DFT results

r²SCAN+rVV10 gives a surface Ru atom (bonded to 9 Ru, and to 2 C of the adsorbate; level with the adsorbate-free surface's top heavy atom; one of 2 alike) beside intact adsorbed pyridine on bare Ru(0001) (coverage 0.99 per nm²) a minimum bond distance r<sub>min</sub>(Ru–Ru) of 2.60 Å, a maximum Ru–Ru bond length of 2.77 Å, a shortest surface–adsorbate Ru–C distance of 2.15 Å and a maximum Ru–C bond distance to the adsorbate of 2.48 Å.